First-principles data

When ordered Mg0.25Zn0.75Te in P-43m (+3% biaxial strain in the (110) plane, other dimensions held) is calculated with PBEsol (remark: doubtful), the ε(0) is 11.6.